Simulation summary

freestanding (011)-oriented nonpolar Pbcn ZrO₂ thin film with a thickness of 8 cation layers, hkl relative to a 5.0 Å × 5.6 Å × 5.2 Å cell, unpassivated by one-shot HSE06 on r2SCAN+rVV10 orbitals and geometries (remark: this method missed its lab check; the Pbcn crystal isn't quite a minimum; it may have no barrier to the lower form; only metastable; the k-mesh can miss a band edge) → IP (bulk VBM, average of both sides) 7.13 eV
a free-standing (110) film of 8 cation layers cut from monoclinic (P21/c) Hf0.5Zr0.5O2, Hf and Zr in alternate planes, with 3 HCl taken up on each face per 38 Å² cell by one-shot HSE06 on r2SCAN+rVV10 orbitals and geometries (remark: this method missed its lab check; sensitive to the arrangement of H; the k-mesh can miss a band edge) → depth of the bulk valence band maximum below the higher of the two surface vacuum levels 9.62 eV, IE from the bulk valence band edge (lower-E_vac face) 9.49 eV
vacuum-separated ZrO₂ (101) slab containing 6 cation planes and constructed from the tetragonal structure (space group P42/nmc), indexed on a 3.6 × 3.6 × 5.2 Å cell, with 2 H2O taken up on each face, doped with 2 La for Zr and 1 O vacancy per 45 Å² cell, dopants in the outermost cation layer by r2SCAN+rVV10 (remark: not checked against measurements; includes a lasting rearrangement of the host; sensitive to the arrangement of H; the k-mesh can miss a band edge) → depth of the valence band maximum below the vacuum level of the face near the dopants 5.97 eV, ionisation energy of the far face 6.56 eV, EA (surface nearest the dopants) 1.65 eV, depth of the conduction band minimum below the vacuum level of the far face 2.24 eV, calculated band gap (counting any surface states) 4.32 eV
vacuum-separated ZrO₂ (101) slab containing 6 cation planes and constructed from the tetragonal structure (space group P42/nmc), indexed on a 3.6 × 3.6 × 5.2 Å cell, with 2 H2O taken up on each face, doped with 1 Si for Zr per 45 Å² cell, dopants in the outermost cation layer by r2SCAN+rVV10 (remark: not checked against measurements; sensitive to the arrangement of H; the k-mesh can miss a band edge) → depth of the valence band maximum below the vacuum level of the face near the dopants 6.62 eV, ionisation energy of the far face 6.54 eV, EA (surface nearest the dopants) 2.36 eV, depth of the conduction band minimum below the vacuum level of the far face 2.27 eV, calculated band gap (counting any surface states) 4.26 eV
unsupported 6-cation-layer ZrO₂ (001) slab cleaved from the antipolar Pbca phase, 10.1 × 5.3 × 5.1 Å indexing cell, bare, 1 Zr replaced by Ge per 53 Å² cell, dopants in the top cation layer by one-shot HSE06 on r2SCAN+rVV10 orbitals and geometries (remark: not checked against measurements; the k-mesh can miss a band edge) → depth of the valence band maximum below the vacuum level of the face near the dopants 8.04 eV, ionisation energy of the far face 7.74 eV, EA (surface nearest the dopants) 2.95 eV, depth of the conduction band minimum below the vacuum level of the far face 2.66 eV, calculated band gap (counting any surface states) 5.08 eV
a free-standing (100) film of 6 cation layers cut from β (C2/m) Ga2O3, indexed on a 12.2 × 3.0 × 5.8 Å cell, 2×1 cell, bare, doped with 1 Si for Ga and 1 N for O per 35 Å² cell, dopants in the outermost cation layer by r2SCAN+rVV10 (remark: not checked against measurements; the k-mesh can miss a band edge) → depth of the valence band maximum below the vacuum level of the face near the dopants 6.57 eV, ionisation energy of the far face 5.96 eV, EA (surface nearest the dopants) 4.98 eV, depth of the conduction band minimum below the vacuum level of the far face 4.37 eV, calculated band gap (counting any surface states) 1.59 eV
unsupported 6-cation-layer HfO₂ (001) slab cleaved from the antipolar Pbca phase, indexed on a 10.0 × 5.2 × 5.0 Å cell, bare, doped with 2 N for O and 1 O vacancy per 52 Å² cell, dopants in the second cation layer by one-shot HSE06 on r2SCAN+rVV10 orbitals and geometries (remark: not checked against measurements; includes a move of the O vacancy to the surface; the k-mesh can miss a band edge) → depth of the valence band maximum below the vacuum level of the face near the dopants 7.72 eV, ionisation energy of the far face 7.84 eV, EA (surface nearest the dopants) 2.74 eV, depth of the conduction band minimum below the vacuum level of the far face 2.86 eV, calculated band gap (counting any surface states) 4.98 eV
vacuum-separated Hf₀.₅Zr₀.₅O₂ (101) slab containing 6 cation planes and constructed from the tetragonal structure (space group P42/nmc), indexed on a 3.6 × 3.6 × 5.2 Å cell, Hf and Zr in alternate planes, 1×2 cell, bare, doped with 2 Y for Hf and 1 O vacancy per 90 Å² cell, dopants in the outermost cation layer at the face with the lower vacuum level before doping by one-shot HSE06 on r2SCAN+rVV10 orbitals and geometries (remark: not checked against measurements; the doped film is only metastable; the k-mesh can miss a band edge) → ionization energy of the face with the higher pre-doping vacuum level 8.04 eV, surface ionization energy, face with the lower undoped-film vacuum level 7.62 eV, electron affinity at the face with the higher vacuum level before doping 2.21 eV, electron affinity at the face with the lower pre-doping vacuum level 1.79 eV, calculated band gap (counting any surface states) 5.83 eV
a free-standing (0001) film of 7 cation layers cut from wurtzite (P63mc) ZnO, 2×2 cell, with 2 × (OH⁻ added on the positive face and H⁺ added on the negative face), doped with 1 Ca for Zn per 36 Å² cell, dopants in the outermost cation layer at the polarization's positive face by r2SCAN+rVV10 (remark: not checked against measurements; sensitive to the arrangement of H; the k-mesh can miss a band edge) → IP of the P+ surface 4.71 eV, ionisation energy at the polarisation's negative face 4.71 eV, electron affinity (positive polarization face) 3.41 eV, depth of the conduction band minimum below the vacuum level of the negative polar face 3.41 eV, calculated band gap (counting any surface states) 1.30 eV